DFT results

crystal, case, theory, ionization energy [eV]
arsenopyrite-type FeAsTe, "(100) surface plane, 11.2 Å film", N12-SX, 5.47